CuSiP2 [P-4m2]; LDA; enthalpy of formation -0.18 eV/atom
Ga₅P₄Sb [I4̄]; PBEsol; enthalpy of formation -0.33 eV/atom
AlGa₂B₂P₅ [Imm2]; LDA; enthalpy of formation -0.32 eV/atom
Mg₂YSi₂ [I4/mmm]; HSE06 (remark: doubtful: it includes the strain energy of another functional's geometry); enthalpy of formation -0.40 eV/atom
CaMg₃O₂S₂ [C2]; LDA; enthalpy of formation -2.34 eV/atom
SrRh₂Sb₂ [P3₂21]; r2SCAN+rVV10 (remark: doubtful: it includes the strain energy of another functional's geometry); enthalpy of formation -0.67 eV/atom
Ti3MoS2Se6 [Pmm2]; SCAN+rVV10 (remark: doubtful: it includes the strain energy of another functional's geometry); enthalpy of formation -1.05 eV/atom
Ta₂Pd₃Ru₃Si₄ [I4/mmm]; OFR2; enthalpy of formation -0.34 eV/atom
LaPdNi₄ [Cmmm]; r²SCAN; enthalpy of formation -0.33 eV/atom
Ga2B4As3Sb3 [P3m1]; PBEsol; enthalpy of formation 0.16 eV/atom
Pt₃Ag₂Cu [P3̄m1]; r²SCAN; enthalpy of formation -0.12 eV/atom
Ga₃Al₂N₃As₂ [R3m]; PBEsol; enthalpy of formation -0.35 eV/atom